Simulation summary

1. tetragonal Pd4Au3In (#139): PBEsol + spin-orbit coupling electron phonon coupling lambda 0.08, three lowest branches share of lambda 25 %, superconducting temperature 0.00 K, superconducting temperature anisotropic 0.00 K, Sommerfeld coefficient with phonon enhancement 3.7 mJ/(K² mol of formula units), states of both spins at Fermi level 0.18 per eV per atom
2. Y4C3 (I-43d), at 600 K: DFT-r2SCAN lattice thermal conductivity 2.1 W/(m K), isotopically pure lattice thermal conductivity 2.1 W/(m K), lattice thermal conductivity in 100 nm grains 1.9 W/(m K), lattice thermal diffusivity 0.91 mm²/s, isochoric heat capacity 2.27 MJ/(m³ K), heat capacity weighted anharmonic linewidth percent of frequency 5.7